With DFT-PBEsol, we obtain for rhombohedral AlIn₃S₆ [R3] a volume per atom of 20.6 Å³/atom.

With MACE-MPA-0 (machine-learned potential), we obtain for a neutral vacancy on the aluminum sublattice in rhombohedral YScAl₂N₄ [R3̄m] (32-atom supercell, referenced to the pure elements) a formation enthalpy of 6.03 eV.

Calculations on the monoclinic GaScO₃ (100) surface [C2/m] (12.7 Å thick) with DFT-PBE yield an EA of 3.04 eV.

With rev-vdW-DF2, we obtain for a freestanding sheet of orthorhombic Ge₂NCl [Pmn2₁] (1 monolayer) a mean nearest-neighbour distance of 2.150 Å, a vertical height h between the lowest and highest atoms of 7.692 Å, a unit-cell parameter a of 3.360 Å and a unit cell dimension b of 4.200 Å.

Calculations on orthorhombic Hf₃TiN₂ [Amm2] with PET-OMat-S (machine-learned potential) yield a polycrystalline shear modulus in the Voigt-Reuss-Hill approximation of 107.5 GPa and an isotropic Young's modulus in the Voigt–Reuss–Hill (VRH) scheme of 271.2 GPa.

With DFT-PBE, we obtain for monoclinic Cs₂HfS₃ [P2₁/m] an electron band mass of 0.69 m₀.

Calculations on monoclinic Zr₃Ti₂VC₆ [C2/m] with DFT-PBE yield a shortest interatomic contact of 2.172 Å.

With DFT-PBE, we obtain for trigonal CdZn₃S₂Se₂ [P3m1] a polycrystalline shear modulus in the Voigt-Reuss-Hill approximation of 24.59 GPa, an isotropic Young's modulus in the Voigt–Reuss–Hill (VRH) scheme of 64.64 GPa, an elastic stiffness c11 of 91.46 GPa and an elastic stiffness c12 of 43.60 GPa.